Simulation summary

Crystal	System	Functional	Remark	Result
(101) surface of α-cristobalite SiO2 with a single-silanol density of 4.9 nm⁻²	surface O atom (bonded to H and Si, and to In of the adsorbate; donating an H bond to O; 0.2 Å below the adsorbate-free surface's top heavy atom) beside intact adsorbed InMe3, 0.61 nm⁻² coverage	r2SCAN ΔSCF on r2SCAN+rVV10 geometries	its lab check passed, but had no case like this	EB(O 1s) (adsorbate-free surface E_vac = 0, calibrated to one experimental line) 538.77 eV; O 1s chemical shift referenced to the substrate's own O 1s line 0.80 eV; initial-state contribution to the O 1s core-level shift relative to the substrate peak 0.64 eV; screening component of the substrate-referenced oxygen 1s binding-energy shift 0.16 eV
3-layer MoSe2 with AbA CaC AbA stacking	site letters run upward, cations lowercase and anions uppercase, doped between two symmetric gate electrodes, Fermi statistics at 300 K, nuclei fixed	rev-vdW-DF2 with spin-orbit coupling	not checked against measurements	carrier density in layer 1 from the bottom normalized to the total of 3×10¹³ holes/cm² 0.27; carrier density in layer 2 from the bottom normalized to the total of 3×10¹³ holes/cm² 0.47; carrier density in layer 3 from the bottom normalized to the total of 3×10¹³ holes/cm² 0.27; carrier density in layer 1 from the bottom normalized to the total of 1×10¹³ holes/cm² 0.23; carrier density in layer 2 from the bottom normalized to the total of 1×10¹³ holes/cm² 0.54; carrier density in layer 3 from the bottom normalized to the total of 1×10¹³ holes/cm² 0.23